According to r²SCAN molecular dynamics, one impact of a neutral 25 eV Ar atom on hydroxylated monoclinic HfO2(-111), with 2.3 terminal OH and 2.3 bridging OH per nm², after adding 3.1 HF per nm² (polar angle 0°, aim 0.1 Å from highest Hf, trajectory clearing F at 0.3 Å above the top by 0.69 Å and Hf at 1.6 Å below the top by 0.10 Å, T_slab = 0 K) (remark: not checked against measurements; one trajectory, not a mean) has an exit angle of the H2O ejected from the front (from the normal) of 58 degrees, an off-normal exit angle of the reflected Ar projectile of 20 °, a change in flight direction of the Ar projectile on reflection of 160 ° and an exit angle of the HF ejected from the front (from the normal) of 13 degrees.